First-principles data

Co2Pt2Ni3 (space group R-3m), (11-20) surface, 3.9 Å film / r²SCAN+rVV10 (remark: doubtful) / magnetic moment per atom 1.08 Bohr magnetons per atom
Sc$_{5}$Cu$_{4}$Al, film, in (101) orientation,, film thickness ~13 Å, {510}-oriented with respect to the parent cubic axes, Au in place of the outermost Cu / DFT (r2SCAN) / magnetic moment per atom 0.06 Bohr magnetons per atom
Ti$_{3}$MoCo$_{2}$, film, in (101) orientation,, film thickness ~9 Å, {310}-oriented with respect to the parent cubic axes, Ru in place of the outermost Co / DFT (PBEsol) / magnetic moment per atom 0.03 Bohr magnetons per atom
U$_{2}$Rh$_{2}$In (space group P4/mbm) / PBEsol+SOC (remark: doubtful) / magnetic moment per atom 0.38 Bohr magnetons per atom
MnFe3 (space group P4/mmm) / DFT (r2SCAN) / magnetic moment per atom 1.88 Bohr magnetons per atom
CuMnGaSeS$_{2}$ (space group P1) / N12 (remark: not the ground state) / magnetic moment per atom 0.83 Bohr magnetons per atom
AgLiMnAsTe$_{4}$ (space group I$\bar{4}$) / DFT (r2SCAN) / magnetic moment per atom 0.51 Bohr magnetons per atom
Co$_{2}$Ni$_{3}$Cu$_{2}$ (space group I4mm) / DFT (r2SCAN) / magnetic moment per atom 0.81 Bohr magnetons per atom